Simulation summary

[r²SCAN] OScZr3 [R-3m, no. 166], Zr-site Hf, 1 in 21: substitution energy = 0.2 eV
[LAK] InAl3N4 [Cmmm], Cd substituting for In, 1 in 4 (remark: doubtful: it includes the strain energy of another functional's geometry): substitution energy = 2.2 eV
[r²SCAN+SOC] NbTiV4 [F-43m, no. 216], Nb-site W, 1 in 4: substitution energy = -0.2 eV
[PBEsol] KNbO3 [Amm2], W substituting for Nb, 1 in 6: substitution energy = 1.8 eV
[PBEsol] O2Pb [Pnma, no. 62], Pb-site Zr, 1 in 8: substitution energy = -7.6 eV
[r²SCAN+D3(BJ)] hexagonal GaTe [P63/mmc], Cu substituting for Te, 1 in 16: substitution energy = 3.1 eV
[rVV10] Br6Cd2Sn [C2/m, no. 12], Cd-site Hg, 1 in 8: substitution energy = 1.4 eV
[PET-OMat-S (machine-learned potential)] Cd5S2Te4Zn [P1, no. 1], Te-site I (site 3 of 4), 1 in 8: substitution energy = 0.2 eV
[PBEsol] CHf2N3Ti2 [P4/mmm, no. 123], C-site Si, 1 in 4: substitution energy = 3.6 eV
[r²SCAN] CGe2Si3 [C2221, no. 20], C-site Sn, 1 in 4: substitution energy = 1.5 eV
[r²SCAN+rVV10] α-quartz GeO2, Ge-site Ni, 1 in 9: substitution energy = 5.0 eV
[LDA] BaAg2BiAs [P4/nmm], Sr substituting for Ba, 1 in 8 (remark: doubtful: it includes the strain energy of another functional's geometry): substitution energy = 0.3 eV
[PET-OMat-S (machine-learned potential)] CdPb2S2Se [I4/mmm, no. 139], Pb-site Ga, 1 in 10: substitution energy = 0.4 eV
[PET-OMat-S (machine-learned potential)] delta-Al3Ni2, Al-site Sb (6-fold site), 1 in 18: substitution energy = 1.4 eV
[PBEsol] Rb2NbCl6 [Fm-3m], Bi substituting for Nb, 1 in 4: substitution energy = 1.2 eV
[r²SCAN] Chevrel-phase Mo6Se8Sr, Mo-site W, 1 in 12: substitution energy = 0.5 eV
[SevenNet-0 (machine-learned potential)] AgBHg2S4 [Pmn21, no. 31], Hg-site In, 1 in 8: substitution energy = -0.9 eV
[r²SCAN] LaPt3Sn [P2], Ga substituting for Sn, 1 in 6: substitution energy = -0.3 eV
[PET-OMat-S (machine-learned potential)] AlCTa2 MAX phase [P63/mmc, no. 194], Al-site Cu, 1 in 8: substitution energy = 1.0 eV
[r²SCAN] CuIr4P3Y2 [P-4m2, no. 115], P-site C (4-fold site), 1 in 12: substitution energy = 3.1 eV
[BEEF-vdW] Fe7CoB4 [Amm2], Cr substituting for Fe (site 2 of 5), 1 in 21 (remark: doubtful: it includes the strain energy of another functional's geometry): substitution energy = 0.2 eV
[PET-OMat-S (machine-learned potential)] SnY4Zn3 [R-3m, no. 166], Y-site Ca (next to 1 Sn, 6 Y and 7 Zn), 1 in 16: substitution energy = 0.3 eV
[PBEsol] O2Zr [Pca21, no. 29], Zr-site In, 1 in 8: substitution energy = 7.8 eV
[PBEsol] AgScSe2 [R3m, no. 160], Se-site S (6-fold site), 1 in 14: substitution energy = -0.3 eV
[PBEsol] Ga3BP4 [P-4m2], Zn substituting for Ga (site 2 of 2), 1 in 12: substitution energy = 0.6 eV
[r²SCAN+D3(BJ)-ATM] BaIn2Ir [R3m, no. 160], In-site Zn (site 2 of 2), 1 in 16: substitution energy = 0.4 eV
[PET-OMAD-S (machine-learned potential)] Pt5S4Se3Te3 [P1], As substituting for S (site 4 of 4), 1 in 8 (remark: doubtful: it includes the strain energy of another functional's geometry): substitution energy = 0.2 eV
[PBEsol] Al2CTa3 [P4132, no. 213], Al-site Sn, 1 in 8 (remark: doubtful): substitution energy = 1.0 eV
[r²SCAN] ZrSiP2 [P1], Te substituting for P (next to 1 Si), 1 in 14: substitution energy = 1.7 eV
[PBEsol] alpha-Ta2C [P-3m1], Ge substituting for Ta, 1 in 18: substitution energy = 3.2 eV
[HSE06] C6HfTa5 [C2/m, no. 12], Ta-site Sn (site 3 of 3), 1 in 15: substitution energy = 5.8 eV
[LAK] Ge11Si5 [P1, no. 1], Ge-site As (site 1 of 11), 1 in 44 (remark: doubtful: it includes the strain energy of another functional's geometry): substitution energy = 0.7 eV